{"formula": "WCrFeAl", "sg": "F4̄3m", "case": "substitutional gallium on the aluminum site (Ga_Al), 1-in-8 replacement", "xc": "BEEF-vdW", "remark": "doubtful: it includes the strain energy of another functional's geometry", "substitutional energy [eV]": 0.5}
{"formula": "ordered Mg₀.₄Hg₀.₄Zn₀.₂S", "sg": "Cm", "case": "substitutional tellurium on the sulfur site (Te_S) (next to 2 Hg, 1 Mg and 1 Zn), 1-in-15 replacement", "xc": "PET-OMat-S (machine-learned potential)", "substitutional energy [eV]": 0.7}
{"formula": "VRh", "sg": "P4/mmm", "case": "substitutional niobium on the rhodium site (Nb_Rh), 1-in-16 replacement", "xc": "vdW-DF-cx", "remark": "doubtful: it includes the strain energy of another functional's geometry", "substitutional energy [eV]": 1.2}
{"formula": "ordered Y₂Si₀.₅Ge₀.₅S", "sg": "I4̄m2", "case": "substitutional bismuth on the germanium site (Bi_Ge), 1-in-4 replacement", "xc": "r2SCAN+SOC", "substitutional energy [eV]": 0.3}
{"formula": "WAl₁₂", "sg": "Im3̄", "case": "substitutional germanium on the tungsten site (Ge_W), 1-in-4 replacement", "xc": "PBEsol", "substitutional energy [eV]": 2.1}
{"formula": "C54 TiSi2", "sg": "Fddd", "case": "Sb substituting for Ti, 1 in 12", "xc": "HSE06", "substitutional energy [eV]": 5.8}
{"formula": "TiVMo₂N₄", "sg": "P3m1", "case": "substitutional tin on the vanadium site (Sn_V), 1-in-4 replacement", "xc": "r²SCAN", "substitutional energy [eV]": 5.7}
{"formula": "ZrTi₂SnS₈", "sg": "P2/m", "case": "substitutional niobium on the tin site (Nb_Sn), 1-in-4 replacement", "xc": "r2SCAN+D3(BJ)", "substitutional energy [eV]": -2.2}
{"formula": "ordered Ge₀.₅Si₂Sn₀.₅C₂", "sg": "Cm", "case": "substitutional bismuth on the germanium site (Bi_Ge), 1-in-5 replacement", "xc": "r2SCAN+SOC", "remark": "doubtful: it includes the strain energy of another functional's geometry", "substitutional energy [eV]": 2.1}
{"formula": "In2GaAl5As8", "sg": "Pm", "case": "Ge substituting for Al (site 5 of 5), 1 in 10", "xc": "PET-OMAD-S (machine-learned potential)", "substitutional energy [eV]": 1.0}
{"formula": "Pb4S3Te", "sg": "Pm", "case": "Sb substituting for Pb (site 1 of 4), 1 in 16", "xc": "r2SCAN+rVV10", "substitutional energy [eV]": 1.4}
{"formula": "Mg5YPt", "sg": "Cmcm", "case": "Cu substituting for Mg (10-fold site), 1 in 30", "xc": "PET-OMat-S (machine-learned potential)", "substitutional energy [eV]": 0.3}